First-principles data

At the HSE06-D3(BJ)//r2SCAN+rVV10 level, the reaction SiH4(g) → SiH3* + H* (dissociative adsorption; SiH3 goes to the Ga atom and H to the Sb atom) at two bonded surface atoms (bare Ga and bare Sb) on unpassivated clean GaSb(110) surface (1.58 nm² surface cell) (remark: r2SCAN+rVV10 missed its lab check on barriers) shows an activation barrier (from the adsorbed state) of 1.19 eV, a transition-state energy (relative to the separated reactants) of 0.73 eV, a reverse barrier of 0.69 eV and an overall barrier (largest rise from any state to a later one) of 1.19 eV.
According to r2SCAN meta-GGA, platinum substituting for zinc (Pt$_\text{Zn}$) in ZnSe (zinc selenide) has a distance from the Pt atom to its nearest neighbour, Se (charge 0) of 2.47 Å, a displacement of the Pt atom from the lattice site (charge 0) of 0.29 Å, a distance from the Pt atom to its nearest neighbour, Se (charge -1) of 2.49 Å, a displacement of the Pt atom from the lattice site (charge -1) of 0.19 Å, a distance from the Pt atom to its nearest neighbour, Se (charge -2) of 2.40 Å and a displacement of the Pt atom from the lattice site (charge -2) of 1.18 Å.
According to HSE06 hybrid DFT, titanium substituting for hafnium complexed with a lithium interstitial (Ti$_\text{Hf}$–Li$_\text{i}$) in monoclinic hafnium oxide (P2$_1$/c) (charge -1, spin 1, about C1 symmetry, nucleus: Li with 5 O at 1.88 to 2.14 Å, 1 Ti at 2.31 Å and 1 Hf at 2.67 Å, part of the defect, 2.31 Å from the atom with the most spin) has an isotropic ⁷Li hyperfine coupling a of 9.23 MHz, an axial ⁷Li hyperfine coupling b (A∥ = a + 2b) of 2.68 MHz, a quadrupole coupling eQVzz/h of ⁷Li of -0.25 MHz, a field-gradient asymmetry η of 0.35, a net spin on the atom (in its Voronoi cell) of 0.047 electrons and a net s spin on the atom (in its PAW sphere) of 0.002 electrons.
At the ωB97M-V/SMD//B3LYP-D4 level, hydrated F⁻ and NH$_4$⁺ cleaving the Ge-Ge bond of Ge(GeH$_3$)$_2$(OH)-GeH$_3$, a cluster model of Ge (direct reaction with 1 M pre-associated etchant without forming an adduct, 3 extra explicit solvent waters) (remark: this method missed its lab check) shows a Gibbs energy of the reactant complex relative to the separated reactants (25 °C) of 24.9 kJ/mol, a Gibbs energy of the intermediate relative to the separated reactants (with the bond broken and a new group on the center, 25 °C) of 107.9 kJ/mol, a Gibbs energy of the second transition state relative to the separated reactants (H transfer, 25 °C) of 130.8 kJ/mol and a Gibbs energy of the product complex relative to the separated reactants (25 °C) of 32.9 kJ/mol.
At the ωB97M-V//ωB97X-D3(BJ) level, the reactant complex (RC) for the ligand-exchange reaction VCl$_4$ + Al(C$_2$H$_5$)$_3$ → V(C$_2$H$_5$)Cl$_3$ + Al(C$_2$H$_5$)$_2$Cl in the gas phase (calculated as a doublet) (remark: not checked against measurements) shows an enthalpy at 298 K relative to the separated reactants of -28.8 kJ/mol.
At the optB88-vdW//rev-vdW-DF2 level, the reaction (CH3)3CNH2* → CH3C(CH2)(CH3)NH2* + H* on Ru(0001) precovered with 1.3 cod per nm² (1.59 nm² cell, cod: 1,5-cyclooctadiene) (remark: the same calculation in rev-vdW-DF2 missed its lab check on clean surfaces' barriers; any barrier to entering the layer is left out) shows an energy of the transition state relative to the gas-phase reactant of -0.44 eV.
According to PBEsol ΔSCF on r2SCAN+rVV10 geometries, a Si atom (bonded to 3 Cl and Si, and to Ge of the surface) of intact adsorbed Si2Cl6 on bare Si$_{0.5}$Ge$_{0.5}$(100) in the p(2×2) buckled-dimer reconstruction (surface coverage 0.82 nm⁻²) (remark: not checked against measurements; one random arrangement of the alloy; at best metastable, as a reacted form is lower) has a core-level Si 2p3/2 binding-energy shift (relative to Si bonded to 3 Cl and Si in gaseous Si2Cl6) of -2.51 eV.
According to RPBE//rev-vdW-DF2, the reaction Rh(EtCp)(chd)* → Rh(chd)* + (EtCp)* on Rh(111) precovered with 5.7 NH per nm² (1.57 nm² cell, chd: 1,3-cyclohexadiene) (remark: the clean surface's value is doubtful; DFT didn't follow the whole path; it binds differently on the clean surface) has an energy of the transition state less that on the clean surface, both relative to the gas of 1.90 eV.
According to HSE06 ΔSCF on r2SCAN geometries, an arsenic substitutional complexed with a magnesium substitutional (As$_\text{C}$–Mg$_\text{C}$) in diamond (carbon) (charge +1, atom: C with 3 C at 1.48 to 1.65 Å, 1 Mg at 1.84 Å and 1 As at 2.32 Å, 1.8 Å from the defect) (remark: such values missed their lab check; one k-point can split like atoms by about 0.3 eV) has a core-level C 1s binding-energy shift (relative to the perfect crystal) of -0.83 eV.
According to r2SCAN ΔSCF on r2SCAN+rVV10 geometries, a C atom (in a molecule with no bond to the surface; bonded to 3 C) of intact adsorbed benzaldehyde on Si(100)(2×1) with 0.5 ML OH and 0.5 ML H paired on each dimer, with OH confined to one side of the row (surface coverage 0.85 nm⁻²) (remark: not checked against measurements; the surface is metastable, as it has a lower form; at best metastable, as a reacted form is lower) has an initial-state part of the C 1s shift (relative to C bonded to 3 C in gaseous benzaldehyde) of 0.61 eV.
According to PBEsol ΔSCF on r2SCAN+rVV10 geometries, a C atom (bonded to 2 H and O, and to Ti of the surface) of intact adsorbed HCHO on bare, unpassivated (100) TiN (surface coverage 0.86 nm⁻²) (remark: not checked against measurements) has a core-level C 1s binding-energy shift (relative to C bonded to 2 H and O in gaseous HCHO, after adding the adsorbate-free surface's work function) of -7.28 eV.
At the RPBE level, a Zr monomer at a close-packed step on Ni(100) (remark: the adatom is metastable, as it's lower once it enters or rearranges the surface) shows a distance to the nearest Ni atom (at the step's foot) of 2.48 Å, a Bader charge (at the step's foot) of 1.25 e and a magnitude of its Hirshfeld spin moment (at the step's foot) of 0.30 μB.